- fluorinated wurtzite ZnO(0001), with 5.6 bridging F per nm², after replacing 2.8 O per nm² by 2 F each, 1.08 nm² cell: rev-vdW-DF2//r2SCAN+rVV10 (remark: a rebuilt layer, which a real surface needn't reach; the polar slab has an unscreened field) vacuum level shift relative to the unmodified surface, referenced to the electrostatic potential deep in the slab 0.47 eV
- initially bare amorphous HfO2 slab with 5.0 O/nm² removed and 2 F added in place of each, 1.20 nm^2 surface supercell: HSE06//r2SCAN+rVV10 (remark: a rebuilt layer, which a real surface needn't reach; one patch of a glass that a learned potential made) vacuum level shift relative to the unmodified surface, referenced to the electrostatic potential deep in the slab 0.84 eV
- initially bare Si(111), with adatoms and rest atoms (2×2), after adsorbing 3.9 H per nm², 1.53 nm² cell: r2SCAN+rVV10 (remark: this method missed its lab check on level shifts) vacuum level shift relative to the unmodified surface, referenced to the electrostatic potential deep in the slab -0.40 eV
- hydroxylated rutile SnO2(110), with 4.7 terminal OH and 4.7 bridging OH per nm², after replacing 2.3 OH per nm² by Cl, 1.29 nm^2 surface supercell: r2SCAN+rVV10 (remark: sensitive to the slab's thickness) vacuum level shift relative to the unmodified surface, referenced to the electrostatic potential deep in the slab 0.52 eV